{"compound": "an interstitial O2 molecule in amorphous InGaZnO4 (cooled at 270 K/ps)", "system": "charge -1, as a superoxide ion, with O bonded to no metal, and O bonded to In at 2.19 Å, In at 2.46 Å", "method": "r2SCAN", "remark": "a learned potential made the glass", "length of the O-O bond [angstrom]": 1.330, "highest local vibrational mode frequency of the defect (harmonic, frozen host) [cm^-1]": 1155, "average partial charge of that oxygen from Bader analysis [e]": -0.40}